Computed values

At the B3LYP-D4/C-PCM level, SiH2(OH)-SiH2SiH3 in an aqueous medium (before any attack on the bond shown by the dash) shows a Si-Si bond distance (bond to the leaving group) of 2.351 angstrom.